Calculated properties

Q: What does HSE06 give for RbSmS2 (rubidium samarium sulfide) (R-3m) (remark: 4f levels left out)?
A: The calculated smallest valence-to-conduction band separation at the same k-point is 3.76 eV and the calculated fundamental gap including spin–orbit effects is 3.12 eV.

Task: estimate the HSE06+TS (on r2SCAN+rVV10's structures) result for MnCl2 (manganese chloride) (P-3m1) (scheme: MBD-FI, parts: layers).
Answer: exfoliation energy from HSE06 with the Tkatchenko–Scheffler correction 14.8 meV/Å^2

Task: estimate the HSE06 result for MgPH (C2).
Answer: calculated VBM–CBM gap 2.86 eV

Q: What does r²SCAN give for Sc4Sn3O12 (scandium tin oxide) (P-1)?
A: The formation energy from the elements is -2.89 eV per atom.

Task: estimate the r²SCAN result for Ba3Sr3Be2O8 (barium strontium beryllium oxide) (P-6).
Answer: formation energy from the elements -2.83 eV per atom

Task: estimate the r²SCAN result for a (1 0 1) slab of CaAlCrO4 (calcium aluminum chromium oxide) (P21/m).
Answer: surface energy 1.26 J m-2

Task: estimate the r²SCAN result for Lu11Y11Ag2O36 (lutetium yttrium silver oxide) (P1).
Answer: cell volume per atom 14.3 Å³ per atom

Q: What does r2SCAN, against HSE06's band edges give for antimony on the tellurium site in Rb3TlCu2Nb2O2Te6 (P-1)?
A: The depth ΔE of the deepest defect level from the closer of E_c and E_v is 0.95 eV and the acceptor CTL w.r.t. VBM is 0.95 eV.

Task: estimate the r2SCAN+U+rVV10 result for the (001) surface of CrOF (Pmmn).
Answer: surface energy 0.23 J m-2

Task: estimate the DD-r2SCANH with spin-orbit coupling result for BaSiF6 (barium fluorosilicate) (R-3m).
Answer: E_g^dir − E_g (DD-r2SCANH) 0.00 eV

Q: What does r²SCAN give for Nb4O5N3 (Pmm2)?
A: The formation energy from the elements is -2.12 eV per atom.

Task: estimate the DD-r2SCANH with spin-orbit coupling result for Al2TeO6 (Pbcn).
Answer: E_g^dir − E_g (DD-r2SCANH) 0.00 eV

Task: estimate the r²SCAN result for a (1 0 0) slab of ScTi8O6 (scandium titanium oxide) (P2/c).
Answer: surface energy 1.67 J m-2

Q: What does LDA give for InBi (P4/nmm)?
A: The D_calc is 9.44 g cm⁻³, the decomposition energy (negative if stable) is -8 meV/atom and the density of states at the Fermi level is 0.20 per eV per atom.

Task: estimate the r²SCAN result for La3Ti20N30 (lanthanum titanium nitride) (P2/m).
Answer: magnetic moment per atom 0.00 μB/atom

Q: What does r2SCAN+rVV10 give for intermetallic CoGa2 (Fddd)?
A: The calculated VBM–CBM gap is 0.00 eV.

Task: estimate the r2SCAN+rVV10 result for CdBe3Se4 (cadmium beryllium selenide) (P21).
Answer: cell volume per atom 19.4 Å³ per atom

Task: estimate the HSE06 result for MnTi3O8 (manganese titanium oxide) (C2/m).
Answer: calculated smallest valence-to-conduction band separation at the same k-point 3.47 eV, D_calc 3.67 g cm⁻³ and decomposition energy (negative if stable) 52 meV/atom

Task: estimate the r2SCAN+U result for Ca2Ni3O8 (calcium nickel oxide) (C2/m).
Answer: elongation of the Wulff polyhedron 1.26, degree of flatness of the equilibrium particle shape 1.17, proportion of the equilibrium particle surface occupied by the dominant facet type 46 %, area-weighted mean surface energy from the Wulff construction 1.31 J m-2, 5 nm particle formation energy -1.470 eV per atom and sphericity Ψ of the equilibrium particle shape 0.90

Task: estimate the r²SCAN result for V2Al5Ge (vanadium aluminum germanide) (P-4m2).
Answer: formation energy from the elements -0.24 eV per atom

Task: estimate the r2SCANh result for Ba2CaCrO6 (barium calcium chromium oxide) (Fm-3m).
Answer: magnetic moment per atom 0.00 μB/atom

Task: estimate the r2SCAN, harmonic result for KBa5Po(BO3)3 (I4/mcm).
Answer: minimum optical phonon frequency at q = 0 (r2SCAN, imaginary given as negative) 37 1/cm, ω_max(Γ) (r2SCAN, no LO-TO splitting) 1293 1/cm, min. cell-doubling phonon freq. (r2SCAN, imaginary as negative) 38 1/cm, most negative vibrational frequency with the r2SCAN meta-GGA (0 if all frequencies are real) 0 1/cm, r²SCAN maximum phonon frequency ω_max 1315 1/cm and r2SCAN phonon frequency averaged over all modes 367 1/cm

Q: What does r²SCAN give for a neutral oxygen vacancy in Li3ScHfO5 (lithium scandium hafnium oxide) (Cm)?
A: The ΔM_tot per vacancy is 0.00 μ_B.

Q: What does r²SCAN give for Mg2Zr2C (P-3m1)?
A: The cell volume per atom is 19.9 Å³ per atom.

Q: What does r2SCAN+rVV10 give for Mg3Se2S (Immm)?
A: The cell volume per atom is 19.4 Å³ per atom.

Task: estimate the r2SCAN+rVV10 result for ordered Mg0.5Cd0.5Te (I-42d).
Answer: minimum directional electron effective mass 0.17 m_e, effective electron mass m_n* in the direction of largest mass 0.17 m_e, energy of the next band above the CBM at the same k-point, relative to the CBM 0.89 eV, closest approach in energy of the next band to the lowest conduction band in the vicinity of the CBM 0.81 eV, splitting between the spin-up and spin-down conduction band minima 0.00 eV and effective hole mass m_h* along the direction of smallest mass 0.77 m_e

Task: estimate the r²SCAN result for CaMgPd (P-62m) (no spin).
Answer: formation energy from the elements -0.59 eV per atom

Task: estimate the r2SCAN+rVV10 result for Sc4RuBr6 (scandium ruthenium bromide) (Pbam).
Answer: incompressibility 24 GPa

Task: estimate the HSE06 result for AgAlSnSe4 (silver aluminum tin selenide) (I-4).
Answer: magnetic moment per atom 0.00 μB/atom

Q: What does r²SCAN give for TaWN3 (tantalum tungsten nitride) (R3m)?
A: The calculated VBM–CBM gap is 0.00 eV.

Task: estimate the r2SCAN+rVV10 result for LiYMgTe3 (P6322).
Answer: magnetic moment per atom 0.00 μB/atom

Q: What does r2SCAN+rVV10 give for a (1 3 1) slab of BaIrSb2 (barium iridium antimonide) (Cmcm)?
A: The vacuum work function is 3.76 eV.